compound; space group; functional; remark; highest phonon wavenumber at q = 0 (without LO–TO splitting) [cm-1]
hexagonal ZrNiCuAl; P63mc; PET-OMat-S (machine-learned potential); without LO-TO splitting; 326